Simulation summary

| crystal | symmetry | system | experimental value | theory | calculated bandgap [eV] |
|---|---|---|---|---|---|
| Ba4MgCuGe4O14 | P-4, No. 81 | - | - | hybrid DFT (HSE06) | 3.98 |
| SrBiO3 | C2/m, No. 12 | - | - | hybrid DFT (HSE06) | 1.22 |
| 4H-cadmium(II) bromide | - | sheet, layer number N = 1 | bulk CdBr2 (R-3m): band gap 4.5 eV | r2SCAN+D4 | 3.95 |
| Mo6Ag | Fmmm, No. 69 | - | - | HSE12s | 0.00 |
| PtAu4 (101) | I4/m, No. 87 | film thickness 10.3 Å | - | hybrid DFT (HSE06) | 0.00 |
| LaRu2Ge2 (100) | I4/mmm, No. 139 | film thickness 4.3 Å | - | hybrid DFT (HSE06) | 0.00 |
| NaSe | P63/mmc | - | - | hybrid DFT (HSE06) | 1.47 |
| MnNiGe (001) | Pnma, No. 62 | film thickness 10.5 Å | - | hybrid DFT (HSE06) | 0.00 |